compound	case	method	remark	result
clean Si(001)-2×1 whose outermost atomic layer is Ge	reaction C (second layer) + Ge (top layer) → C (top layer) + Ge (second layer) (direct exchange between the top two layers; the two bonded atoms swap places directly, with no adatom or vacancy to help), 2.36 nm² surface cell	transition-state theory on HSE06-D3(BJ)//r2SCAN+rVV10	not checked against measurements	log10 k (k in s⁻¹) at 400 °C -5.5; log10 k (k in s⁻¹) at 600 °C -1.0; log10 k (k in s⁻¹) at 800 °C 1.7; log10 k (k in s⁻¹) at 1000 °C 3.6
clean Ge$_{0.875}$Sn$_{0.125}$(001)-(2×1) at the in-plane lattice constant of Ge (−1.9% strain)	reaction BH3(g) → BH2* + H* (dissociative adsorption) at the two atoms of one dimer (bare Ge and bare Ge), 2.56 nm² surface cell	transition-state theory on HSE06-D3(BJ)//r2SCAN+rVV10	r2SCAN+rVV10 missed its lab check on barriers; one random arrangement of the alloy	log10 k$_{ads}$→TS (k in s⁻¹) at 300 °C 12.0; log10 k$_{ads}$→TS (k in s⁻¹) at 400 °C 12.2; log10 k$_{ads}$→TS (k in s⁻¹) at 500 °C 12.3
clean Si(001)-2×1, calculated in a cell of four dimers	reaction SiH4(g) → SiH3* + H* (dissociative adsorption) at the two atoms of one dimer (bare Si and bare Si), 1.18 nm² cell	transition-state theory on HSE06-D3(BJ)//r2SCAN+rVV10	r2SCAN+rVV10 missed its lab check on barriers	log10 k$_{ads}$→TS (k in s⁻¹) at 800 °C 10.8; log10 k$_{ads}$→TS (k in s⁻¹) at 1000 °C 11.0
amorphous SiO2 with 4.1 OH per nm²	reaction O-H* + SiH3(NEt2) → O-SiH3* + HNEt2 (first ligand exchange), 1.45 nm² cell	transition-state theory on ωB97M-V//r2SCAN+rVV10	r2SCAN+rVV10 missed its lab check on barriers; one patch of a glass that a learned potential made; the products lie above the transition state	log10(k/s⁻¹) from an intermediate at 100 °C 9.2; log10(k/s⁻¹) from an intermediate at 200 °C 9.8; log10(k/s⁻¹) from an intermediate at 300 °C 10.2; log10(k/s⁻¹) from an intermediate at 400 °C 10.5
H-covered GaN(0001), strained by +1.5% in its plane	reaction H* + H* → H2(g) (recombinative desorption) at two neighbouring top atoms (Ga-H and Ga-H), three out of four top-layer atoms carry H, 1.08 nm² simulation cell	transition-state theory on r2SCAN+rVV10	this method missed its lab check on barriers	log10 k (k in s⁻¹) at 700 °C 2.0; log10 k (k in s⁻¹) at 900 °C 4.2; log10 k (k in s⁻¹) at 1100 °C 5.8
Ta(110) with 3.3 Cl per nm² on its terrace	etch step *TaO + *Cl → TaOCl(g) (the Ta is an adatom, and takes Cl from the terrace), 1.23 nm² cell	transition-state theory on RPBE//r2SCAN+rVV10	not checked against measurements; a higher saddle may lie on the way; the products lie above the transition state	log10 k for crossing the barrier at 25 °C (k in s⁻¹) 6.8; log10 k for crossing the barrier at 250 °C (k in s⁻¹) 9.4; log10 k for crossing the barrier at 600 °C (k in s⁻¹) 10.7
H-covered Si(001)-2×1	reaction Si2Cl6(g) + H* → SiCl3* + SiHCl3(g) (exchange with a surface group; the two bonds swap partners) at a surface Ge atom next to Si, 2.36 nm² cell	transition-state theory on HSE06-D3(BJ)//r2SCAN+rVV10	not checked against measurements; a lower path may exist	log10 surface reaction rate constant (s⁻¹, from the adsorbed state, 800 °C) 2.3; log10 surface reaction rate constant (s⁻¹, from the adsorbed state, 1000 °C) 4.0
OH-covered a-HfO$_{2}$ with 6.7 OH nm⁻²	reaction O-HfCl3* + H2O → O-HfCl2(OH)* + HCl (co-reactant's ligand exchange; following O-H* + HfCl4 → O-HfCl3* + HCl; the grafted Hf is bonded to one O and one OH of the surface), 1.19 nm² surface cell	transition-state theory on ωB97M-V//r2SCAN+rVV10	r2SCAN+rVV10 missed its lab check on barriers; one patch of a glass that a learned potential made; the barrier may be largely the molecule's release from another site; the products lie above the transition state	log10 k$_{ads}$→TS (k in s⁻¹) at 400 °C 4.9
otherwise clean 2×1-reconstructed Ge(001) under an in-plane strain of −1.5%	reaction H* + H* → H2(g) (recombinative desorption) at neighbouring atoms of two dimers in one row (Ge-H and Ge-H), 2.48 nm² surface cell	transition-state theory on RPBE//r2SCAN+rVV10	r2SCAN+rVV10 missed its lab check on barriers	log10 k (k in s⁻¹) at 300 °C 3.1; log10 k (k in s⁻¹) at 400 °C 4.6; log10 k (k in s⁻¹) at 500 °C 5.8
NH$_{2}$/NH-terminated β-Si$_{3}$N$_{4}$(0001) (6.0 NH$_{2}$ nm⁻², 6.0 NH nm⁻²)	reaction N-H* + Zr(NEtMe)4 → N-Zr(NEtMe)3* + HNEtMe (first ligand exchange), 1.50 nm² surface cell	transition-state theory on rev-vdW-DF2//r2SCAN+rVV10	r2SCAN+rVV10 missed its lab check on barriers	log10 k$_{ads}$→TS (k in s⁻¹) at 100 °C 3.5; log10 k$_{ads}$→TS (k in s⁻¹) at 200 °C 5.4; log10 k$_{ads}$→TS (k in s⁻¹) at 300 °C 6.7; log10 k$_{ads}$→TS (k in s⁻¹) at 400 °C 7.5
fluorinated monoclinic ZrO2(-111), with 18.0 F per nm²	ligand transfer F* + AlCl(CH3)2 → Cl* + AlF(CH3)2, which hands Cl to a top Zr atom (originally bonded to 5 F and 3 O), 1.33 nm² cell	transition-state theory on ωB97M-V//r2SCAN+rVV10	r2SCAN+rVV10 missed its lab check on barriers; a higher saddle may lie on the way; the barrier may be largely the molecule's release from another site; the products lie above the transition state; the starting site has a lower form; the surface is metastable, as it has a lower form	log10 k$_{ads}$→TS (s⁻¹) at 150 °C, adsorbed state as reactant 4.1; log10 k$_{ads}$→TS (s⁻¹) at 250 °C, adsorbed state as reactant 5.8; log10 k$_{ads}$→TS (s⁻¹) at 350 °C, adsorbed state as reactant 7.0
hydroxylated bixbyite In$_{2}$O$_{3}$(111), OH_br density = 3.4 nm⁻² (br = bridging)	reaction O-H* + GaEt3 → O-GaEt2* + C2H6 (first ligand exchange), 1.78 nm² surface cell	transition-state theory on HSE06-D3(BJ)//r2SCAN+rVV10	r2SCAN+rVV10 missed its lab check on barriers	log10 k$_{ads}$→TS (k in s⁻¹) at 100 °C 0.7; log10 k$_{ads}$→TS (k in s⁻¹) at 200 °C 3.2; log10 k$_{ads}$→TS (k in s⁻¹) at 300 °C 4.8; log10 k$_{ads}$→TS (k in s⁻¹) at 400 °C 5.9